Calculated properties

Task: estimate the optB88-vdW//rev-vdW-DF2 result for the elementary step CH₂C(C)OH* + * → CHC(C)OH* + H* on Ir(100) (remark: not checked against measurements).
Answer: reaction energy for separately adsorbed reactants and products -0.26 eV

Task: estimate the PBEsol result for diffusion of the pair of substitutional Al and a vacancy on Si sites along the (112)[1-10] symmetric tilt grain boundary in C11b WSi2 (remark: not checked against measurements).
Answer: ΔE_m ([11̄0]) 2.41 eV, ΔE_m ([111̄]) 2.95 eV, excess migration barrier over bulk for the easiest direction 1.74 eV and migration barrier in the easiest direction minus the bulk's, plus the segregation energy -0.03 eV

Q: What does HSE06 on r2SCAN geometries give for an O atom (bonded to 3 Ga; 3.36 Å from the defect) at interstitial H (charge -1; as H on metal; nearest metals Ga at 1.6 Å, Ga at 1.8 Å, Ga at 3.3 Å, Ga at 3.3 Å and Ga at 3.4 Å) in Ga₂O₃ (amorphous) (remark: such values missed their lab check; a learned potential made the glass; usually not the lowest form at this charge)?
A: The ¹⁷O quadrupolar coupling constant C_Q is -5.05 MHz.

Task: estimate the r2SCAN result for Br interstitial migration in TaN in P6̄m2 (at rest Br takes a site of N and pushes that atom out, at the highest saddle for diffusion along [001], Br next to 3 N and 6 Ta).
Answer: q_Bader(Br) -0.71 e and Bader atomic volume of bromine 12.8 Å³